Within r2SCAN+U+V, VCl2 (vanadium(II) chloride) (Pnn2) (element: V) is found to have an average U value from linear response theory with r²SCAN of 4.99 eV and a mean extended Hubbard parameter V for metal–ligand pairs (r2SCAN, linear response) of 0.19 eV. orthorhombic erbium orthoferrite was studied in r2SCAN+U+V, where its average U value from linear response theory with r²SCAN equals 5.38 eV and its mean extended Hubbard parameter V for metal–ligand pairs (r2SCAN, linear response) equals 0.81 eV. Within r2SCAN+U+V, KNiCrF6 (F-43m) (element: Ni) is found to have an average U value from linear response theory with r²SCAN of 7.24 eV and a mean extended Hubbard parameter V for metal–ligand pairs (r2SCAN, linear response) of 1.32 eV. Within r2SCAN+U+V, FeO(OH) (iron oxyhydroxide) (Cmc21) (element: Fe) is found to have an average U value from linear response theory with r²SCAN of 5.35 eV and a mean extended Hubbard parameter V for metal–ligand pairs (r2SCAN, linear response) of 0.99 eV.